{"compound": "SrCaNCl", "space_group": "P-6m2", "method": "r2SCAN+D4", "directionally averaged hole effective mass (harmonic mean) [m0]": 3.057, "total energy with respect to the P63mc structure [meV/atom]": 0.27}
{"compound": "ScZr2MgN (scandium zirconium magnesium nitride)", "space_group": "P4/mmm", "method": "r2SCAN+D3(BJ)+SOC", "theoretical bandgap [eV]": 0.00}
{"compound": "LaAg2GaS4 (lanthanum silver gallium sulfide)", "space_group": "I-4", "method": "MACE-MPA-0 (machine-learned potential)", "GH [GPa]": 6.46, "Hill-averaged Young's modulus [GPa]": 18.52, "C11 [GPa]": 50.50, "C12 [GPa]": 41.21, "C13 [GPa]": 43.59, "C33 [GPa]": 56.92}
{"compound": "TaPd2P2 (tantalum palladium phosphide)", "space_group": "P-3m1", "method": "HISS", "average DOS within approximately ±0.2 eV of the Fermi level [states/eV per atom]": 0.314}